Calculated properties

## WTi₂B₅ [#63]
r2SCAN results
density: 7.73 g/cm³
energy above competing phases: 3 meV/atom
cohesive energy: 6.96 eV/atom
states at Fermi level: 0.21 per eV per atom

## Eu₃Li₃Te₂O₁₂ garnet
HSE06 results
computed least direct gap: 3.51 eV

## Th₃ScN₅ [#156]
HSEsol results
computed band gap: 2.04 eV

## InAuTe₂ [#122]
r2SCAN+rVV10 results
density: 7.16 g/cm³
energy above competing phases: 35 meV/atom
cohesive energy: 3.08 eV/atom
states at Fermi level: 0.00 per eV per atom